- Au$_{2}$Cu$_{5}$Pd [I4/mmm]: DFT-r2SCAN quadrupole coupling size (Au) 135 MHz, highest NQR line (Au) 70.9 MHz
- Bi$_{2}$Au$_{2}$Sb [R$\bar{3}$m], 197Au Mössbauer resonance: r²SCAN+rVV10 quadrupole splitting (Au) 0.45 mm/s, field gradient Vzz (Au) 4.26 ×10²¹ V/m², field gradient's asymmetry (Au) 0.00
- Y2NiCoO6 [P21/c]: DFT-r2SCAN Curie temperature 234 K, mean field temperature 318 K, Curie Weiss temperature 311 K, magnon bandwidth 208 meV, spin wave stiffness 280 meV Å², exchange stiffness 3.2 pJ/m
- AuPdSe$_{2}$ [R$\bar{3}$m], 197Au Mössbauer resonance: DFT-r2SCAN quadrupole splitting (Au) -3.82 mm/s, field gradient Vzz (Au) -36.0 ×10²¹ V/m², field gradient's asymmetry (Au) 0.00
- IrPtCa$_{2}$O$_{6}$ [C2/m]: DFT-r2SCAN hydrostatic bulk modulus 173 GPa
- CaSr$_{2}$ [Cm]: DFT-r2SCAN states at the Fermi level 0.35 per eV per atom
- Y3IrIn [Fmmm], 193Ir Mössbauer spectrum: DFT-r2SCAN quadrupole splitting (Ir) -0.59 mm/s, field gradient Vzz (Ir) -3.80 ×10²¹ V/m², field gradient's asymmetry (Ir) 0.30
- Am$_{2}$O$_{2}$Cl [P$\bar{3}$m1]: DFT-r2SCAN colour CIELAB (b*) -2